[r²SCAN] Sr2AgAuBi2 (P-4m2): density = 8.164 g/cm^3, avg. NN distance rNN = 3.080 Å, average distance between Au and its 8 nearest neighbours = 3.089 Å, average distance between Ag and its 8 nearest neighbours = 3.103 Å